At the TM level, Ga$_2$AlIn$_2$As$_5$ (R3m) shows a CBM effective mass of 0.04 m_e. According to r²SCAN+D3(BJ), GaAl4Sb5 (I-4) (remark: doubtful) has a CBM effective mass of 0.29 m_e. According to DFT-LDA, MgGa$_2$Se$_2$Te$_2$ (C2) has a CBM effective mass of 0.15 m_e. According to hybrid DFT (HSE06), Ba$_4$SbCl$_5$ (Immm) has a CBM effective mass of 0.47 m_e. At the DFT (PBEsol) level, Fr2KYBr6 (Fm-3m) shows a CBM effective mass of 0.33 m_e. At the hybrid DFT (HSE06) level, Ge7S2Se2Te3 (C2/m) (remark: doubtful) shows a CBM effective mass of 0.25 m_e. At the SCAN level, CdAl$_4$As$_4$Te (R3m) shows a CBM effective mass of 0.34 m_e. According to r²SCAN+D4, Te2SeSO8 (Cm) has a CBM effective mass of 0.56 m_e.